Simulation summary

When copper-site selenium in stannite Cu2ZnSiTe4 (1/10 substitution) is calculated with DFT-PBEsol (remark: doubtful), the total spin magnetic moment of the cell is 0.176 Bohr magnetons and the largest on-site spin moment is 0.024 Bohr magnetons.
We ran DFT-PBEsol on indium-site lutetium in delafossite copper indium oxide (No. 166) (1/7 substitution) and found that its calculated largest gap near EF is 0.631 eV and its calculated energy gap between occupied and unoccupied states is 0.631 eV.
We ran DFT-r2SCAN on a neutral missing strontium atom (3-fold site) in Sr5BiAs2 (No. 140) (simulation box of 32 atoms) and found that its average outward relaxation of the first-neighbor shell around the defect is 0.109 angstrom and its maximum displacement of a host atom from its unrelaxed position is 0.376 angstrom.
We ran DFT-HSE06 on Au4Cu2Zn3(010) (No. 12) (5.7 Å slab) (remark: doubtful) and found that its density of states within about 0.2 eV of the Fermi energy is 0.305 states/eV per atom.
We ran mTASK on FeCo2Ni5 (No. 65) and found that its density of states within about 0.4 eV of the Fermi energy is 0.865 states/eV per atom, its spin polarization around the Fermi energy is -71.83 % and its largest on-site spin moment is 3.158 Bohr magnetons.
When InAlTe3 (No. 160) is calculated with mBEEF, the density of states within about 0.4 eV of the Fermi energy is 0.308 states/eV per atom.
When TiAuAl (No. 216) is calculated with PET-OMAD-S (machine-learned potential), the mean atomic volume is 18.4 A^3/atom.
We ran DFT-PBEsol on a neutral missing strontium atom (next to 4 Br and 2 Sb) in Sr4SbBr5 (No. 12) (vs. pure elements, 30 atoms/cell) and found that its formation energy is 3.75 eV.
We ran DFT-PBEsol on Zn3CuO4 (No. 221) and found that its Debye temperature (elastic) is 476.3 K.
When niobium oxide dibromide (No. 2) is calculated with DFT-r2SCAN (remark: doubtful), the directionally averaged hole effective mass (harmonic mean) is 6.292 mₑ.
We ran DFT-r2SCAN on chromia(010) (No. 71) (3.9 Å slab) (remark: not the ground state) and found that its magnetization M is 1.20 μB/atom.
When a neutral missing copper atom in Ti2CuAl3 (No. 166) (vs. pure elements, 48 atoms/cell) is calculated with DFT-PBEsol, the formation energy is 1.81 eV.
When MoSi2-type Au2Al(100) (8.3 Å slab) is calculated with r²SCAN+SOC, the density of states within about 0.2 eV of the Fermi energy is 0.293 states/eV per atom.
When NbIrB3 (No. 63) is calculated with DFT-r2SCAN, the a-axis length is 3.314 angstrom, the lattice parameter b is 18.31 angstrom, the c lattice constant is 3.168 angstrom, the mass density is 10.97 g/cm³, the mean nearest-neighbour (NN) spacing is 2.024 angstrom and the shortest interatomic contact is 1.812 angstrom.
We ran r²SCAN+rVV10 on silver-site nickel (site 7 of 8) in AuAg8In3 (No. 156) (1/32 substitution) (remark: doubtful: it includes the strain energy of another functional's geometry) and found that its ΔE_sub is 0.81 eV.
We ran vdW-DF-C09 on the (010) surface of ZrMnGe (Pnma) (7.4 Å film) and found that its magnetization M is 0.69 μB/atom.
When MnHfF6 (No. 148) is calculated with HISS, the calculated energy band gap is 6.94 eV.
When ordered K0.5Na0.5TcCl6 (No. 166) is calculated with DFT-PBEsol, the calculated energy band gap is 0.00 eV.
When niobium-site hafnium (next to 13 Nb and 1 Pd) in Nb2Pd (No. 129) (1/16 substitution) is calculated with DFT-r2SCAN, the ΔE_sub is 0.37 eV.
We ran PET-OMAD-S+D3(BJ) (machine-learned potential) on a 2D sheet of HfZr2S3Se3 (No. 146) (1L) and found that its energy of cleavage is 0.70 J/m².
When a 2D sheet of Cr3CoTe8 (No. 12) (1L) is calculated with DFT (LDA), the formation energy from the elements is 0.07 eV/atom.
When Cs2RuF2I4 (I4/mmm) is calculated with DFT-HSE06, the formation energy from the elements is -1.46 eV/atom.
When a neutral Zn-on-Al antisite (site 2 of 2) in ZnAl4GeN6 (Cm) (36-atom cell, from the pure elements) is calculated with r²SCAN+rVV10 (remark: doubtful: it includes the strain energy of another functional's geometry), the formation energy is 4.65 eV.
When InGaAl4Sb6 (No. 1) is calculated with DFT-PBEsol, the calculated largest gap near EF is 0.519 eV and the calculated energy gap between occupied and unoccupied states is 0.519 eV.